| Formula | System | Method | Si-As bond distance (bond to the leaving group) [angstrom] | Absolute value of the imaginary frequency [cm-1] |
|---|---|---|---|---|
| second transition state in the aqueous cleavage of the Si-As bond of Si(OH)3-AsH2 (a cluster model of arsenic-doped silicon) by HF2⁻ | 3 further explicit waters, etchant at 1 mol/L, associative path; at this point: Si-As breaks | B3LYP-D4/C-PCM | 3.155 | 69 |
| the second transition state in the aqueous cleavage of the Si-As bond of SiH2(OH)-AsH2 (a cluster model of arsenic-doped silicon) by water | 3 further explicit waters, in pure water, direct path with no adduct; at this point: H transfer | B3LYP-D4/C-PCM | 4.360 | 494 |
| second transition state in the aqueous cleavage of the Si-As bond of SiH2(OH)-AsH2 (a cluster model of arsenic-doped silicon) by OH⁻ | 3 further explicit waters, etchant at 1 mol/L, associative path; at this point: Si-As breaks | B3LYP-D4/C-PCM | 3.114 | 68 |
| third transition state in the aqueous cleavage of the Si-As bond of Si(OH)3-AsH2 (a cluster model of arsenic-doped silicon) by F⁻ | 3 further explicit waters, etchant at 1 mol/L, associative path; at this point: H transfer | B3LYP-D4/C-PCM | 4.011 | 1158 |